Calculated properties

Compound	Space group	Case	Method	Remark	Result
GeSi12C3	P1	neutral v_Si defect (site 4 of 12), 32-atom cell	DFT (LDA)	-	DOS near EF (about ±0.4 eV) 0.181 states/eV per atom
Si5C	P2/m	-	DFT-r2SCAN	-	DOS near EF (about ±0.4 eV) 0.087 states/eV per atom
Ti8C4N3O	R-3m	-	DFT (LDA)	-	DOS near EF (about ±0.4 eV) 0.339 states/eV per atom
CoNi4Cu3	P2/m	neutral Ni_Co defect, 32-atom cell	HSE12	-	DOS near EF (about ±0.4 eV) 0.202 states/eV per atom; spin polarisation of the electronic states near the Fermi level -7.06 %; net spin magnetic moment per cell 21.18 μ_B; largest on-site spin moment 2.237 μ_B
Ti4CuGaN2	P-6m2	neutral Ga_N defect, 32-atom cell	rMS-RPBEl	-	DOS near EF (about ±0.4 eV) 0.567 states/eV per atom
SnPtS2Te2	Imm2	Sb_Te defect (next to 2 Pt and 1 Sn), 1 in 8	HSE03	-	DOS near EF (about ±0.4 eV) 0.170 states/eV per atom
CuIr3In8	Pm-3m	-	DFT-PBEsol	-	DOS near EF (about ±0.4 eV) 0.460 states/eV per atom; highest phonon frequency at q = 0 for the cell used in the calculation 175.3 cm-1; mixing enthalpy with respect to Fm-3m IrIn2 and Fm-3m CuIn2 -2.026 meV/atom
MgSc2Al9	P4/mmm	neutral v_Sc defect, 48-atom cell	DFT-r2SCAN	-	DOS near EF (about ±0.4 eV) 0.331 states/eV per atom
Ta5W5Mo2	C2/m	neutral v_Ta defect (next to 2 Mo, 2 Ta and 4 W), 36-atom cell	DFT-PBEsol	-	DOS near EF (about ±0.4 eV) 0.640 states/eV per atom
Ti5Ge3	P6_3/mcm	Nb_Ti defect (8-fold site), 1 in 20	DFT-PBEsol	-	DOS near EF (about ±0.4 eV) 0.737 states/eV per atom
Ni2AlO4	I4_1/amd	-	v2-sregTM	-	DOS near EF (about ±0.4 eV) 0.435 states/eV per atom; spin polarisation of the electronic states near the Fermi level 96.43 %; largest on-site spin moment 1.294 μ_B
Au5Ag	P-6m2	Pt substituting for Ag, 1 in 4	WC	doubtful	DOS near EF (about ±0.4 eV) 0.350 states/eV per atom
La2MnAu3Ge4	P-4m2	neutral Ge_Au defect (4-fold site), 30-atom cell	vdW-DF-C09	-	DOS near EF (about ±0.4 eV) 0.503 states/eV per atom; spin polarisation of the electronic states near the Fermi level -27.55 %; net spin magnetic moment per cell 10.86 μ_B; largest on-site spin moment 3.707 μ_B
PtCoO2	R-3m	Cl_O defect, 1 in 14	DFT-r2SCAN	-	DOS near EF (about ±0.4 eV) 0.392 states/eV per atom
MgHfBi	I4/mmm	-	v2-sregTM	-	DOS near EF (about ±0.4 eV) 0.456 states/eV per atom
TiCu2	Cmcm	(010) surface, 9.0 Å film	DFT-HSE06	-	DOS near EF (about ±0.4 eV) 0.432 states/eV per atom